Within HSE12, a nanosheet of 1T-calcium iodide (4 layers) is found to have an IP of 7.50 eV.
Within r²SCAN, a neutral aluminum-site vacancy (V_Al) in AlB4N5 in #44 (50-atom cell) is found to have a total magnetization of the cell of 1 Bohr magnetons and a highest spin moment of any atom of 0.280 Bohr magnetons.